Simulation summary

Q: What does r2SCAN meta-GGA give for orthorhombic La3Ag9Ga2 [Immm]?
A: The formation energy per atom is -0.25 eV/atom.

Q: What does r2SCAN meta-GGA give for Mn3P4 [C2/m]?
A: The calculated E_gap is 0.00 eV.

Task: estimate the r2SCAN+rVV10 result for triclinic Li2CaThCl8 [P-1].
Answer: formation energy per atom -2.42 eV/atom

Q: What does r2SCAN meta-GGA give for hexagonal YPd2Zn3 [P6/mmm]?
A: The n(Y 4d) per atom summed over filled states is 2.2, the band center ε_4d − E_F of occupied Y states is -2.36 eV, the n(Pd 4d) per atom summed over filled states is 9.5, the band center ε_4d − E_F of occupied Pd states is -3.33 eV, the n(Zn 3d) per atom summed over filled states is 10 and the band center ε_3d − E_F of occupied Zn states is -7.46 eV.

Task: estimate the r2SCAN meta-GGA result for orthorhombic Ca2ZnN [Cmcm].
Answer: stiffness coefficient c11 106 GPa, stiffness coefficient c12 25.5 GPa, stiffness coefficient c13 23.8 GPa, stiffness coefficient c22 55.9 GPa, stiffness coefficient c23 31.9 GPa and stiffness coefficient c33 119 GPa

Q: What does r2SCAN+rVV10 give for monoclinic SnSbS2Br [P21/m]?
A: The ΔE_hull is 77 meV atom⁻¹, the crystal binding energy relative to isolated atoms is 3.22 eV/atom, the density is 4.23 g/cm3 and the formation enthalpy with spin-orbit coupling is -0.432 eV/atom.

Task: estimate the r2SCAN meta-GGA result for orthorhombic Mg5Au6Al [Immm].
Answer: reflectance at a wavelength of 450 nm 86 %, reflectance at a wavelength of 550 nm 86 %, reflectance at a wavelength of 633 nm 85 % and reflectance at a wavelength of 650 nm 84 %

Task: estimate the r2SCAN+U result for monoclinic Ca2TiTaO6 [P21/m].
Answer: average QTAIM atomic volume of Ca 11.5 Å^3, average QTAIM atomic volume of Ti 8.1 Å^3, average QTAIM atomic volume of Ta 8.8 Å^3 and average QTAIM atomic volume of O 13.2 Å^3